compound; system; theory; remark; result
SiMe2Cl2 adsorbed on a free monolayer of MoS2; adsorbed as the whole molecule, 0.72 per square nanometre; RPBE-D3//r2SCAN+rVV10; not checked against measurements; adsorption energy (negative if bound) -0.43 eV
H₂ on an amorphous SiO₂ surface with an Si-CH₃ density of 4.1 nm⁻²; adsorbed as the whole molecule, 0.69 per square nanometre; rev-vdW-DF2//r2SCAN+rVV10; "not checked against measurements; one small patch, and a learned potential made the glass"; adsorption energy (negative if bound) -0.10 eV
pyridine adsorbed on amorphous HfO2 with 6.7 F per nm²; adsorbed as the whole molecule, 0.84 per square nanometre; RPA+rSE@PBEsol//r2SCAN+rVV10; "not checked against measurements; one small patch, and a learned potential made the glass; the surface is metastable, as it has a lower form"; adsorption energy (negative if bound) -1.70 eV
CH2 adsorbed on bare monoclinic ZrO2(-111); coverage 0.75 per nm², intact; rev-vdW-DF2//r2SCAN+rVV10; not checked against measurements; adsorption energy (negative if bound) -3.17 eV
HI adsorbed on the Mo(111) surface; -; rev-vdW-DF2; this method missed its lab check; adsorption energy (negative if bound) -0.80 eV
tBuOH adsorbed on hydroxylated α-Al2O3(0001), with 15.3 bridging OH per nm²; adsorbed as the whole molecule, 0.73 per square nanometre; ωB97M-V//r2SCAN+rVV10; not checked against measurements; adsorption energy (negative if bound) -0.84 eV
1-dimethylamino-2-methyl-2-propanol adsorbed on bare Cu(111); adsorbed as the whole molecule, 1.14 per square nanometre; rev-vdW-DF2; the same calculation in r2SCAN+rVV10 missed its lab check; adsorption energy (negative if bound) -0.75 eV
AlH₂Cl on Al/Ni-terminated NiAl(110); -; optB88-vdW//rev-vdW-DF2; the same calculation in rev-vdW-DF2 missed its lab check; "adsorption energy (negative if bound) -1.88 eV; formation energy (against Al(s), HCl(g) and H2(g)) -2.27 eV"
CH₃Br on N/Ti-terminated TiN(100); -; r2SCAN+rVV10//rev-vdW-DF2; the same calculation in rev-vdW-DF2 missed its lab check; "adsorption energy (negative if bound) -0.58 eV; formation energy (against CH4(g), HBr(g) and H2(g)) 0.27 eV"
CH₃CH₂CH₃ adsorbed on the Rh(111) surface; -; optB88-vdW//rev-vdW-DF2; the same calculation in rev-vdW-DF2 missed its lab check; "adsorption energy (negative if bound) -0.50 eV; formation energy (against CH4(g) and H2(g)) 0.83 eV"
ZrCp(NMe2)3 adsorbed on bare rutile TiO2(110); coverage 0.87 per nm², intact; rev-vdW-DF2//r2SCAN+rVV10; "not checked against measurements; depends on the slab's thickness; at best metastable, as a reacted form is lower in r2SCAN+rVV10"; adsorption energy (negative if bound) -1.16 eV
Hf(NEtMe)4 adsorbed on fluorinated wurtzite ZnO(10-10), with 11.9 F per nm²; adsorbed as the whole molecule, 0.50 per square nanometre; ωB97M-V//r2SCAN+rVV10; "not checked against measurements; the surface is metastable, as it has a lower form; a bond of the surface opens"; adsorption energy (negative if bound) -2.98 eV
tBuNH2 adsorbed on Si(100)-(2×1), with one Cl on each dimer atom; adsorbed as the whole molecule, 0.85 per square nanometre; ωB97M-V//r2SCAN+rVV10; "not checked against measurements; at best metastable, as a reacted form is lower in r2SCAN+rVV10"; adsorption energy (negative if bound) -0.31 eV
iPrOH adsorbed on hydroxylated hexagonal La2O3(0001), with 10.0 OH per nm²; adsorbed as the whole molecule, 0.83 per square nanometre; RPBE-D3//r2SCAN+rVV10; "not checked against measurements; one of several forms of this termination; the surface is metastable, as it has a lower form"; adsorption energy (negative if bound) -0.98 eV
iPrOH adsorbed on bare rutile SnO2(110); adsorbed as the whole molecule, 0.78 per square nanometre; ωB97M-V//r2SCAN+rVV10; depends on the slab's thickness; adsorption energy (negative if bound) -2.14 eV
O atom adsorbed on the clean Pt(111) surface; adsorbate surface density 0.94 × 10¹⁸ m⁻²; RPBE; the same calculation in r2SCAN+rVV10 missed its lab check; "adsorption energy (negative if bound) -3.79 eV; adsorption energy (against half a free O2 molecule) -0.89 eV"